- bare monoclinic HfO2(-111), top Hf atom (originally bonded to 6 O) carrying 4 SCH3 (the surface has 4 H on its O atoms), 1.31 nm² cell: r2SCAN+rVV10 (remark: a state may be metastable) Bader charge of the Hf atom 2.41 e, total Bader charge of the ligands -2.39 e, outward displacement of the Hf atom 2.23 Å, length of the Hf atom's shortest bond to the surface 2.01 Å, number of the Hf atom's remaining bonds to the surface 2